Crystal & Space group & Case & Theory & Remark & Result \\
\hline
MoNbSe2Te2 & P3m1 & - & rVV10 & - & density of states within about 0.2 eV of the Fermi energy 0.602 states/eV per atom \\
Au3 La2 Pd2 & C2/m, #12 & ε$_{biax}$ = -1.5% in the (010) plane & PBEsol & - & density of states within about 0.2 eV of the Fermi energy 0.431 states/eV per atom; total energy per atom referenced to zero strain 3.231 meV per atom; mean in-plane stress σ$_{∥}$ (positive = tensile) -1.648 GPa \\
C1 Co1 Fe2 Y1 & P4/mmm, #123 & - & PBEsol & doubtful: two programs disagree under PBEsol & density of states within about 0.2 eV of the Fermi energy 0.999 states/eV per atom \\
Eu1 Ni1 Pb3 & I4mm, #107 & - & PBEsol & doubtful: the average over energy may be far from the value at the Fermi level itself, and can even change the other way & density of states within about 0.2 eV of the Fermi energy 0.704 states/eV per atom; spin polarization ratio near the Fermi energy 44.53 % \\
Ge1 Nb1 O4 & Cmmm, #65 & +2% equibiaxial strain in (001), other strain components zero & BEEF-vdW & - & density of states within about 0.2 eV of the Fermi energy 0.271 states/eV per atom; total energy per atom referenced to zero strain 11.59 meV per atom; mean in-plane stress σ$_{∥}$ (positive = tensile) 8.499 GPa \\
Lu6In2O & Fm-3m & +2% biaxial strain in the (001) plane & r²SCAN & - & density of states within about 0.2 eV of the Fermi energy 0.908 states/eV per atom; total energy per atom referenced to zero strain 5.779 meV per atom; mean in-plane stress σ$_{∥}$ (positive = tensile) 2.926 GPa \\
P1 Sc1 & P6$_{3}$/mmc, #194 & - & LDA & - & density of states within about 0.2 eV of the Fermi energy 0.177 states/eV per atom; mean Fermi velocity ⟨v$_{F}$⟩ 4.809 10⁵ m/s \\
rhombohedral Bi & R-3m & -1.5% uniaxial strain along [11-20] & r²SCAN & doubtful: the k-mesh, or the interpolation on it, may be too coarse & density of states within about 0.2 eV of the Fermi energy 0.076 states/eV per atom \\
Ag1 Co1 & R$\bar{3}$m, #166 & ε$_{biax}$ = +0.8% in the (0001) plane & r²SCAN & - & density of states within about 0.2 eV of the Fermi energy 0.534 states/eV per atom; mean Fermi velocity ⟨v$_{F}$⟩ 5.339 10⁵ m/s; spin polarization ratio near the Fermi energy -52.86 %; largest atomic spin magnetic moment 2.062 Bohr magnetons; orbital moment m$_{orb}$ of the most strongly magnetic element 0.106 Bohr magnetons; total energy per atom referenced to zero strain 2.008 meV per atom \\
IrNi & Pm-3m & - & HSE06 & - & density of states within about 0.2 eV of the Fermi energy 0.688 states/eV per atom; mean Fermi velocity ⟨v$_{F}$⟩ 6.009 10⁵ m/s \\
VW2Si6 & Immm & at 8 GPa & LDA & - & density of states within about 0.2 eV of the Fermi energy 0.295 states/eV per atom \\
Rh3PtCu4 & P2/m & - & optPBE-vdW & - & density of states within about 0.2 eV of the Fermi energy 0.865 states/eV per atom \\